Calculations on SiGe (Iba2) (+2.4% biaxial strain in the (001) plane) with Tersoff (force field) yield a total energy per atom referenced to zero strain of 9.739 meV per atom and an avg. in-plane stress (+ = tension) of 3.271 GPa.